DFT results

We ran HSE06 hybrid DFT on ordered RbAu3Si0.5Ge0.5 (No. 160) and found that its energy of formation is -0.22 eV/atom.
When ScBr2Cl (No. 12) is calculated with rVV10, the energy of formation is -2.13 eV/atom.
We ran r²SCAN+D3(BJ) on RbNa2SbO4 (No. 121) and found that its energy of formation is -1.78 eV/atom.
When ZrCu3S4 (No. 215) is calculated with DFT-LDA, the energy of formation is -0.65 eV/atom.
When Nb6SnBi (No. 200) is calculated with DFT (PBEsol), the energy of formation is -0.13 eV/atom.
When Mg3Y3PtSi2 (No. 189) is calculated with GAM, the energy of formation is -0.47 eV/atom.
We ran PET-MAD-S 1.6 (machine-learned potential) on TiTaW2Mo4 (No. 166) and found that its energy of formation is -0.15 eV/atom.
When RbCaIrH6 (No. 216) is calculated with N12, the energy of formation is -0.30 eV/atom.
We ran r2SCAN meta-GGA on W2Mo4CoRu3 (Amm2) and found that its energy of formation is 0.12 eV/atom.
When SbInTe2 (No. 166) is calculated with r2SCAN meta-GGA, the energy of formation is -0.20 eV/atom.
We ran MS-PBEl on VMoGe4 (No. 12) (remark: doubtful: it includes the strain energy of another functional's geometry) and found that its energy of formation is -0.23 eV/atom.
We ran SG4 on ordered Mg0.5Hg0.5Te (No. 12) and found that its energy of formation is -0.36 eV/atom.
When In3Al2N3As2 (R3m) is calculated with r²SCAN-L, the energy of formation is -0.21 eV/atom.
We ran DFT (PBEsol) on In2SSe2 (No. 8) and found that its energy of formation is -0.50 eV/atom.
When K2Na2HfTe4 (C222) is calculated with DFT-LDA, the energy of formation is -0.86 eV/atom.
When TiIrRuAl6 (No. 99) is calculated with WC (remark: doubtful: it includes the strain energy of another functional's geometry), the energy of formation is -0.41 eV/atom.
When Pb6S3Se2Te (No. 156) is calculated with r²SCAN+rVV10, the energy of formation is -0.50 eV/atom.
When YScGeO5 (No. 15) is calculated with r²SCAN+D3(BJ)-ATM (remark: doubtful: it includes the strain energy of another functional's geometry), the energy of formation is -3.14 eV/atom.
When ScGeS (P4/nmm) is calculated with DFT (PBEsol), the energy of formation is -1.28 eV/atom.
We ran RPA@r²SCAN on TaSi (P-6m2) and found that its energy of formation is -0.25 eV/atom.
When trirutile ZnTa2O6 is calculated with SevenNet-0 (machine-learned potential), the energy of formation is -2.56 eV/atom.
When RuRh2Zn (No. 119) is calculated with r2SCAN meta-GGA, the energy of formation is -0.06 eV/atom.
When CaZn4 (No. 139) is calculated with MS1, the energy of formation is -0.22 eV/atom.
We ran TM on W2RuNi (No. 123) and found that its energy of formation is 0.03 eV/atom.
We ran BEEF-vdW on TaMoRu4Rh2 (No. 123) and found that its energy of formation is -0.21 eV/atom.
When TiAgB (No. 63) is calculated with r2SCAN meta-GGA, the energy of formation is -0.52 eV/atom.
When LaY2F3At6 (No. 8) is calculated with HSE06+D3(BJ), the energy of formation is -2.59 eV/atom.
When Na3PS4 (No. 31) is calculated with r2SCAN meta-GGA, the energy of formation is -1.02 eV/atom.
We ran HSE06 hybrid DFT on ZrTiAu (No. 107) and found that its energy of formation is -0.40 eV/atom.
We ran r2SCAN meta-GGA on Hf4GaPC2 (P-6m2) and found that its energy of formation is -1.06 eV/atom.
We ran HSE06 hybrid DFT on ordered Ge0.875Si0.125 (No. 8) and found that its energy of formation is 0.01 eV/atom.
We ran HSE06 hybrid DFT on HfIrGa (F-43m) (remark: doubtful: it includes the strain energy of another functional's geometry) and found that its energy of formation is -0.72 eV/atom.